DFT results

- wz-GaN with Hf and compensating vacancies on 6.25% and 2.08% of the cation lattice sites, respectively, stress-free, one quasi-random Ga44Hf3N48 cell: r²SCAN+rVV10 (remark: not checked against measurements) electromechanical coupling kt² 2.4 %
- AlN (wurtzite), (0001) film at +3% biaxial strain: r²SCAN+rVV10 (remark: this method missed its lab check) electromechanical coupling kt² 15.2 %
- wurtzite Al0.75Sc0.25N with Zn on 12.5% of the cation sites and compensating vacancies on 4.17% of the N sites, stress-free, one quasi-random Al30Sc12Zn6N46 cell: DFT-LDA (remark: the same calculation in r2SCAN+rVV10 missed its lab check) electromechanical coupling kt² 24.3 %
- indium-doped wurtzite AlN (33.3% of cation sites), (0001) film at 0% biaxial strain, one quasi-random Al32In16N48 cell: DFT (PBEsol) (remark: the same calculation in r2SCAN+rVV10 missed its lab check) electromechanical coupling kt² 5.2 %